crystal; space group; system; method; remark; E_surf [J/m^2]
(100) AgCuAl surface; Imm2; 7.6 Å thick layer; DFT (LDA); doubtful: it includes the strain energy of another functional's geometry; 1.6
(110) TiTaRu2 surface; Fm-3m; 4.4 Å thick layer; DFT-PBE; -; 2.1
(001) rock-salt ZnO surface; Fm-3m; 6.4 Å thick layer; PBEsol+D3(BJ); -; 1.5
(11-20) ordered In0.2Ga0.4Al0.4Sb surface; R3m; 4.5 Å thick layer; DFT (LDA); doubtful: it includes the strain energy of another functional's geometry; 0.5
(110) YVRu2 surface; P4/mmm; 8.7 Å thick layer; DFT-PBEsol; -; 1.8
GaAl2P3; I-4m2; (100) surface, 3.9 Å film; PET-MAD-S 1.6+D3(BJ) (machine-learned potential); -; 0.9
(100) ordered Cs0.5Na1.5O surface; C2/m; 6.7 Å thick layer; DFT-PBEsol; -; 0.2
(11-20) HgZnBiBr surface; P3m1; 4.7 Å thick layer; DFT-PBEsol; doubtful: it includes the strain energy of another functional's geometry; 0.2
(100) orthorhombic SrSnO3 surface; Pnma; 11.6 Å thick layer; DFT-PBE; -; 1.1
(100) BaZrGe2 surface; Pmn2_1; 7.8 Å thick layer; DFT (LDA); -; 0.8
Heusler MnNi2Ge; Fm-3m; (110) surface, 4.0 Å film; DFT (LDA); doubtful: it includes the strain energy of another functional's geometry; 1.8
(100) Ga3AsSb2 surface; I-4m2; 8.5 Å thick layer; PET-OMat-S+D3(BJ) (machine-learned potential); -; 0.7